DFT results

crystal, symmetry, theory, remark, energy relative to the composition-weighted average of TaCoGe and TaIrGe in their P-43m forms [meV/atom]
IrCo3Ta4Ge4, "R3m, rhombohedral", HSE06 hybrid DFT, doubtful: it includes the strain energy of another functional's geometry, 14.36
Ir3CoTa4Ge4, "R3m, rhombohedral", HSE06 hybrid DFT, doubtful: it includes the strain energy of another functional's geometry, 13.13
IrCoTa2Ge2, "Cmm2, orthorhombic", DFT (PBEsol), -, 17.81